{"formula": "pre-reaction complex of the gas-phase protolysis TiI4 + H2O2 → Ti(OOH)I3 + HI", "case": "singlet", "xc": "r2SCAN-D4//ωB97X-D3(BJ)", "remark": "not checked against measurements", "enthalpy at 298 K relative to the separated reactants [kJ/mol]": -31.4}
{"formula": "amorphous In-Zn-O with In:Zn = 1:5", "case": "O atom (bonded to 4 Zn at 1.95 to 2.04 Å) (the higher in coupling of 2 such), defect-free, quenched sample 1", "xc": "r2SCAN with semicore states", "remark": "such values missed their lab check; a learned potential made the glass", "quadrupole coupling C_Q of ¹⁷O [MHz]": 2.77}
{"formula": "Al-doped, O-deficient anatase TiO2 (4 Al_Ti + 2 V_O in 8 f.u.)", "case": "lowest arrangement found, stress-free, space group P1", "xc": "r2SCAN+rVV10", "remark": "not checked against measurements; the anatase cell is probably only metastable; the anatase cell is partly reconstructed", "mean bond length of Ti [Å]": 1.885, "effective coordination number of Ti": 4.7, "mean bond length of Al [Å]": 1.831, "effective coordination number of Al": 4.7}
{"formula": "AlH(CH3)2Cl* dissociation into AlH(CH3)Cl* and CH3* on the Al/Ni-terminated NiAl(110) surface", "xc": "optB88-vdW//rev-vdW-DF2", "remark": "this method puts whole depositions too far uphill", "reaction energy (each species adsorbed separately) [eV]": -0.30}
{"formula": "clean InN(0001) with N adatoms", "case": "reaction 2 N (adatoms) → N2(g) (desorption of a group V dimer) at two adatoms in neighbouring hollows (bare N and bare N), not counting the cost of moving one adatom there from the 2×2 pattern, 1.30 nm² cell", "xc": "RPBE//r2SCAN+rVV10", "remark": "not checked against measurements; a spin crossing wasn't calculated", "activation barrier [eV]": 1.75, "reverse barrier (from the adsorbed products) [eV]": 4.94}
{"formula": "(CH3)3CNH adsorbed on (10-11)-oriented ε-TaN terminated by nitrogen atoms", "xc": "RPBE//rev-vdW-DF2", "remark": "the same calculation in rev-vdW-DF2 missed its lab check", "formation energy (against CH4(g), NH3(g) and H2(g)) [eV]": 2.32}
{"formula": "HF2⁻-induced splitting of Ge(SiH3)(OH)2-SiH3 (SiGe model cluster) at its Ge–Si bond under aqueous conditions", "case": "2 further explicit waters, etchant at 1 mol/L, an alternative to the lowest path found, associative path", "xc": "PBE0-D3(BJ)/SMD//B3LYP-D4", "remark": "this method missed its lab check; ωB97M-V's barriers for Ge and SiGe are far above those from measured etch rates", "Gibbs energy barrier at 25 °C (largest rise from the reactants or any minimum reached first) [kJ/mol]": 129.0}
{"formula": "copper (Cu)", "sg": "Fm-3m", "case": "interstitial carbon atom paired with a substitutional fluorine atom on the copper site, 108-site supercell", "xc": "PBEsol on rescaled r2SCAN geometries", "remark": "not checked against measurements", "binding energy (of the most stable configuration found, positive if they attract) [eV]": 0.209}
{"formula": "dissociation of an isolated SO2Br2 molecule into SO2Br and Br⁻ upon capture of a free electron", "xc": "B2GP-PLYP-D3(BJ)//ωB97X-D3(BJ)", "remark": "not checked against measurements", "thermochemical threshold energy at 0 K [eV]": -1.46}
{"formula": "wurtzite AlN with 4.17% of the anions replaced by As", "case": "stress-free, Al48N46As2 cell", "xc": "r²SCAN", "remark": "the same calculation in r2SCAN+rVV10 missed its lab check", "optical permittivity perpendicular to c": 4.42, "optical permittivity along c": 4.69}
{"formula": "polar tetragonal (P4mm) PbTiO3(001) slab between the (001) faces of two short-circuited platinum electrodes", "case": "13 cation planes thick, ending in PbO, fcc Pt strained to fit the film, abrupt single-domain model", "xc": "TASK on r2SCAN+rVV10 geometries", "remark": "not checked against measurements", "out-of-plane electric field in the film (negative if it opposes the polarization) [MV/cm]": -1.8}
{"formula": "the gas-phase oxidative addition Ru(PhEt) + H2O → RuH(PhEt)(OH)", "case": "PhEt: ethylbenzene", "xc": "transition-state theory with Eckart tunneling on PW6B95-D3(BJ)//ωB97X-D3(BJ) (ωB97X-V for some structures)", "remark": "the same calculation in ωB97M-V missed its lab check on rates; needs a change of spin, so may be far slower; may be far slower at low pressure", "log10 of the rate constant in cm³ molecule⁻¹ s⁻¹ (100 °C, singlet path, high-pressure limit)": -17.5, "log10 of the rate constant in cm³ molecule⁻¹ s⁻¹ (200 °C, singlet path, high-pressure limit)": -16.8, "log10 of the rate constant in cm³ molecule⁻¹ s⁻¹ (300 °C, singlet path, high-pressure limit)": -16.3, "log10 of the rate constant in cm³ molecule⁻¹ s⁻¹ (400 °C, singlet path, high-pressure limit)": -15.9}
{"formula": "am-InGaZnO4", "case": "24 Zn atoms, defect-free, quenched sample 3", "xc": "r²SCAN", "remark": "not checked against measurements; a learned potential made the glass", "standard deviation over atoms of the initial-state Zn 1s shift [eV]": 0.24, "lowest initial-state Zn 1s binding-energy shift (relative to their mean) [eV]": -0.54, "highest initial-state Zn 1s binding-energy shift (relative to their mean) [eV]": 0.46}
{"formula": "Si(111) terminated with one H per outermost Si atom", "case": "etch step (*Si)SiHF2 → *SiF + SiHF(g) (SiHF leaving), 1.15 nm² cell", "xc": "ωB97M-V//r2SCAN+rVV10 with a CCSD(T) cluster correction", "remark": "r2SCAN+rVV10 missed its lab check on barriers; the products lie above the transition state; the saddle covers only part of the step; the saddle may be that of another motion", "activation barrier [eV]": 2.44, "overall barrier (largest rise from any state to a later one, desorption included) [eV]": 2.75}
{"formula": "dissociation of CH3CH* into CH3C* and H* on Si-terminated hexagonal MoSi2(10-11)", "xc": "rev-vdW-DF2", "remark": "not checked against measurements", "reaction energy (each species adsorbed separately) [eV]": 0.22}
{"formula": "an isolated pair of neutral Rb and Y atoms", "case": "lowest electronic state found, relative to the separate atoms", "xc": "scalar-relativistic r2SCAN", "remark": "not checked against measurements", "interaction energy (0.3 Å apart) [eV]": 9113.2, "interaction energy (0.35 Å apart) [eV]": 6090.5, "interaction energy (0.4 Å apart) [eV]": 4246.4, "interaction energy (0.45 Å apart) [eV]": 3097.4, "interaction energy (0.5 Å apart) [eV]": 2259.9, "interaction energy (0.6 Å apart) [eV]": 1217.5}
{"formula": "monoclinic (P21/c) ZrO2 with Al on 6.25% of the cation sites and F on 3.12% of the anion sites", "case": "stress-free, one quasi-random Zr30Al2O62F2 cell", "xc": "HSE06 on r2SCAN+rVV10 geometries", "remark": "not checked against measurements", "energy relative to the polar Pca21 phase [meV per formula unit]": -60.4}
{"formula": "amorphous In-Zn-O with In:Zn = 1:2", "case": "O atom (neighbours Zn at 2.00 Å (which has 4 O), Zn at 2.10 Å (4 O), In at 2.13 Å (5 O), In at 2.24 Å (6 O); 2.61 Å from the defect) at interstitial H (charge 0; as H on metal; nearest metals Zn at 1.7 Å, Zn at 1.8 Å, Zn at 2.5 Å, Zn at 3.1 Å and In at 3.3 Å)", "xc": "HSE06 on r2SCAN geometries", "remark": "a learned potential made the glass; the structure isn't a minimum in HSE06; this form is never the stable one in HSE06", "net s spin on the atom (in its PAW sphere) [electrons]": 0.002, "net p spin on the atom (in its PAW sphere) [electrons]": 0.078}
{"formula": "isolated neutral N–Sc atom pair", "case": "lowest electronic state found, relative to the separate atoms", "xc": "scalar-relativistic CCSD(T)", "remark": "not checked against measurements", "interaction energy (0.35 Å apart) [eV]": 944.1, "interaction energy (0.4 Å apart) [eV]": 685.1, "interaction energy (0.45 Å apart) [eV]": 512.7, "interaction energy (0.6 Å apart) [eV]": 217.0, "interaction energy (0.7 Å apart) [eV]": 120.1, "interaction energy (0.8 Å apart) [eV]": 65.94}
{"formula": "vacant O site near the boundary between non-crystalline HfO2 and non-crystalline InGaZnO4", "case": "0.0 Å into the amorphous HfO2 from interface 1, total charge +2, reaction: H in the O vacancy + H on a nearby anion → the vacancy + H2", "xc": "HSE", "remark": "one path at one site in one model; may include a change elsewhere in the stack; not checked against measurements", "forward barrier [eV]": 1.43}
{"formula": "α-cristobalite SiO2(101) surface with 4.9 single silanols/nm²", "case": "etch step (*O)2SiF2 + CH3F(g) → (*O)SiF3 + *OCH3 (CH3F breaking the Si-O back bond; once the site has reacted with 1 HF), 1.63 nm² cell", "xc": "transition-state theory on HSE06-D3(BJ)//r2SCAN+rVV10 with a CCSD(T) cluster correction", "remark": "r2SCAN+rVV10 missed its lab check on barriers", "log10 of the rate of crossing the barrier in s⁻¹ (from the gas at 1 Torr, per free site, 25 °C)": -39.8, "log10 of the rate of crossing the barrier in s⁻¹ (from the gas at 1 Torr, per free site, 250 °C)": -21.9, "log10 of the rate of crossing the barrier in s⁻¹ (from the gas at 1 Torr, per free site, 600 °C)": -12.2, "log10 of the rate constant of crossing the barrier in s⁻¹ (from the adsorbed state, 25 °C)": -36.3, "log10 of the rate constant of crossing the barrier in s⁻¹ (from the adsorbed state, 250 °C)": -15.8, "log10 of the rate constant of crossing the barrier in s⁻¹ (from the adsorbed state, 600 °C)": -4.9}
{"formula": "SiO2 film on the Si(111) substrate", "case": "Si atom (bonded to 4 Si at 2.36 to 2.43 Å; 2.6 Å from the defect's centre; 1.5 Å into the Si from the interface) at interstitial H (charge -1; 0.5 Å into the amorphous SiO2 from the interface) in a stack", "xc": "r2SCAN ΔSCF on HSE06 geometries", "remark": "atoms' shifts narrowly missed their lab check; one small model of the interface; the frozen core made Si's shifts 12% too large in test molecules", "core-level Si 2p binding-energy shift (relative to the same atom without the defect) [eV]": -0.90}
{"formula": "elementary step SiBr2Cl2* → SiBr2Cl* + Cl* over the silicon-terminated (021) facet of C49-phase TiSi2 (axis convention a < c < b)", "xc": "rev-vdW-DF2", "remark": "this method missed its lab check", "activation barrier from the adsorbed reactant [eV]": 0.51, "energy of the transition state relative to the gas-phase reactant [eV]": 0.10}
{"formula": "dissociation of adsorbed Mo(NH)Br4 into adsorbed Mo(NH)Br3 and Br on Mo/N-terminated β-Mo2N(001)", "xc": "r2SCAN+rVV10//rev-vdW-DF2", "remark": "the same calculation in rev-vdW-DF2 missed its lab check", "activation barrier from the adsorbed reactant [eV]": 0.30}